Computed values

UMn$_{2}$Li$_{3}$Se$_{6}$ (space group C2/m) by r2SCAN → shortest Mn–Se bond length 2.72 Å, shortest Li–Se bond length 2.75 Å, shortest U–Se bond length 2.76 Å
Al$_{6}$PdLa (space group P4/mmm) by r2SCAN → La 5d partial density of states at the Fermi level per eV per La atom 0.30, La 4f partial density of states at the Fermi level per eV per La atom 0.13, Pd 4d partial density of states at the Fermi level per eV per Pd atom 0.050, Al 3p partial density of states at the Fermi level per eV per Al atom 0.18
Zn$_{5}$VTi$_{6}$ (space group Cmmm) by r2SCAN → Ti 3d partial density of states at the Fermi level per eV per Ti atom 0.71, V 3d partial density of states at the Fermi level per eV per V atom 0.69, Zn 3d partial density of states at the Fermi level per eV per Zn atom 0.013
Rh$_{3}$Li$_{5}$O$_{8}$ (space group P-1) by r2SCAN → hull distance 0.0 meV atom⁻¹, cohesive energy (E$_{coh}$) 4.49 eV per atom, density 5.40 g/cm^3
GaCu$_{3}$Pd$_{12}$ (space group P4/mmm) by r2SCAN → net magnetic moment μ 0.00 μ_B/atom
TlEuC$_{2}$O$_{6}$ (space group C2/c) by r2SCAN → opposite-spin valence band edge below the VBM 0.20 eV, opposite-spin conduction band edge above the CBM 4.06 eV
Al$_{2}$AuHf$_{2}$ (space group P4/mbm) by r2SCAN → worst-axis ρ$_{0λ}$ 65.6 ×10⁻¹⁶ Ω m²
C$_{17}$H$_{17}$BrO$_{3}$ (space group P-1) by r2SCAN with spin–orbit coupling → magnitude of the valence-band spin splitting 0.00 meV, α (VB spin splitting) 0.00 eV Å, conduction-band spin splitting Δ$_{c}$ 0.00 meV, spin-splitting strength α in the conduction band 0.00 eV Å
Mn$_{2}$SrAsP (space group I4mm) by r2SCAN → density of states effective mass for electrons 1.5 m₀, N$_{C}$ (300 K) 4.5e+19 cm⁻³, CB1–CB2 separation within the CBM spin channel 0.42 eV, hole effective mass m$_{p}$* 1.0 m₀, hole density-of-states effective mass 2.2 m₀, valence band effective density of states N$_{v}$ at 300 K 8.2e+19 cm⁻³
Pt6CuZn3 (space group P21/m) by r2SCAN → Fermi-level density of states g(E$_{F}$) in the presence of SOC 0.53 per eV per atom, cohesion energy calculated with SO coupling 4.27 eV per atom
SrN$_{2}$H$_{6}$I$_{2}$ (space group C2/m) by HSE06 → calculated band gap 4.93 eV
Ta$_{3}$CSe$_{3}$ (space group R-3) by r2SCAN+rVV10 → density of electronic states at ε$_{F}$ 0.39 per eV per atom
ScPaBa$_{2}$As$_{4}$ (space group P2/m) by r2SCAN shifted to the HSE06 gap with spin–orbit coupling → refractive index in the long-wavelength limit 3.67, optical dielectric constant 13.5, index of refraction at 589 nm 3.54, birefringence Δn at long wavelengths 0.194, optical birefringence at 589 nm 0.520, direct absorption onset at α = 1 μm⁻¹ 0.63 eV
Y3Rh2PtIn3 (space group P-62m) by r2SCAN → calculated E$_{g}$^SOC 0.00 eV
YH2Br (space group P-3m1) by r2SCAN+rVV10 → splitting of the top two valence bands 1.65 eV
ordered Y$_{3}$PTe$_{0.5}$S$_{1.5}$ (space group C2/m) by r2SCAN → ω$_{p}$ 3.25 eV, root mean square (RMS) electron velocity on the Fermi surface 5.41 ×10⁵ m/s, product of resistivity and mean free path 26.8 ×10⁻¹⁶ Ω m², minimum plasma energy ħω_p 2.51 eV, plasma frequency along the direction where it is highest 3.88 eV, ρ × λ (best axis) 19.7 ×10⁻¹⁶ Ω m²